Simulation summary

Formula & Space group & System & measured & Theory & Remark & Result \\
\hline
wurtzite CdTe & - & substitutional Mn impurity at the Cd site, doped with 12.5% manganese and biaxially strained by +1.6% in the (0001) plane & - & DFT-PBEsol & - & net spin moment of the cell 5 μB; largest spin moment on one atom 4.196 μB \\
Ga$_{3}$P$_{2}$Sb & Imm2, no. 44 & (010)-oriented surface, film thickness 6.1 Å & - & r2SCAN+rVV10 & doubtful: it includes the strain energy of another functional's geometry & surface energy 1.01 J/m2 \\
In$_{6}$PSb$_{5}$ & P$\bar{3}$m1, no. 164 & (10$\bar{1}$0)-oriented surface, film thickness 7.3 Å & - & DFT-r2SCAN & - & work function 4.25 eV \\
In$_{3}$AlP$_{3}$Sb & Amm2, no. 38 & neutral In-on-Sb antisite defect, periodic cell with 32 atoms & - & LAK & doubtful: the moment doesn't fit the electron count, so bands are partly filled on this k-mesh & net spin moment of the cell 0.667 μB; largest spin moment on one atom 0.096 μB \\
CoAl & R-3m & neutral Co vacancy, 32-atom cell & - & DFT-PBEsol & - & mean outward shift of the defect site's first shell of neighbours 0.033 Å; largest shift of a host atom 0.099 Å \\
cubic SrF$_{2}$ & Fm$\bar{3}$m, no. 225 & (111)-oriented surface, film thickness 6.7 Å & surface energy = 0.356 J/m² (single crystal, (111) face, cleavage) & PBE+D4 & doubtful: it includes the strain energy of another functional's geometry & surface energy 0.41 J/m2 \\
SnZnSe$_{2}$ & R3m, no. 160 & two-dimensional crystal, 1 layer thick & - & DFT (LDA) & - & formation energy -0.34 eV/atom \\
GaAl$_{5}$P$_{3}$As$_{3}$ & P3m1, no. 156 & neutral interstitial P, 48-atom cell, chemical potentials of the pure elements & - & DFT-PBEsol & doubtful: it includes the strain energy of another functional's geometry & formation energy 3.09 eV \\
YScInN$_{3}$ & Imm2, no. 44 & - & - & DFT-r2SCAN & - & volume 13.0 Å³/atom \\
PdTeSe & P3m1, no. 156 & substitutional P impurity at the Se site (site 1 of 3), 1/12 substitution & - & PBE+D3(BJ) & - & density of states within about 0.4 eV of the Fermi level 0.461 states/eV per atom \\
In$_{2}$Ga$_{2}$AlAs$_{3}$P$_{2}$ & Cm, no. 8 & - & - & PBE+D3 & - & volume 24.2 Å³/atom \\
Li$_{2}$AlInSe$_{4}$ & I$\bar{4}$, no. 82 & - & - & DFT-PBE & - & volume 25.5 Å³/atom \\
SnO & Pmn2$_{1}$, no. 31 & neutral vacancy on the Sn sublattice, biaxially strained by +2.4% in the (010) plane, cell of 32 atoms & - & rVV10 & - & mean outward shift of the defect site's first shell of neighbours 0.372 Å; largest shift of a host atom 0.635 Å \\
Ir$_{3}$Rh & I4/mmm, no. 139 & (100)-oriented surface, film thickness 7.6 Å & - & DFT-PBEsol & - & surface energy 3.29 J/m2 \\
HfZrTi$_{2}$O$_{8}$ & C222, no. 21 & - & - & DFT-HSE06 & - & calculated band gap 3.70 eV \\
InGa$_{2}$N$_{3}$ & Imm2, no. 44 & (010)-oriented surface, film thickness 5.0 Å & - & MACE-MPA-0 (machine-learned potential) & - & surface energy 1.46 J/m2 \\
chalcopyrite CuInTe$_{2}$ & - & (110)-oriented surface, film thickness 6.5 Å & - & DFT (LDA) & - & electron affinity 4.72 eV \\
TaMoSe$_{3}$Te & P3m1, no. 156 & - & - & MS2 & doubtful & density of states within about 0.4 eV of the Fermi level 0.439 states/eV per atom \\
RuIr$_{2}$NiAl$_{4}$ & R$\bar{3}$m, no. 166 & (10$\bar{1}$0)-oriented surface, film thickness 6.0 Å & - & DFT-PBE & - & density of states within about 0.2 eV of the Fermi level 0.464 states/eV per atom \\
NiSe & P4/nmm, no. 129 & two-dimensional crystal, layer count 4 & - & PBE+D3(BJ) & - & work function 4.84 eV \\
rhombohedral CrBr$_{3}$ & - & - & - & rev-vdW-DF2 & doubtful & mean electron effective mass 2.01 m_e \\
Al$_{4}$In$_{7}$GaN$_{12}$ & P3m1, no. 156 & neutral Ga-on-In antisite defect (site 1 of 3), 24-atom cell, chemical potentials of the pure elements & - & PBEsol+D3(BJ) & doubtful: it includes the strain energy of another functional's geometry & formation energy -1.06 eV \\
wurtzite CuI & - & (10$\bar{1}$0)-oriented surface, film thickness 14.9 Å & CuI (F-43m): ionisation energy = 6 eV (photoemission threshold) & DFT-PBE & - & ionization energy 4.69 eV \\
B1 InN & - & (001)-oriented surface, film thickness 9.4 Å & - & PW91 & - & work function 4.34 eV \\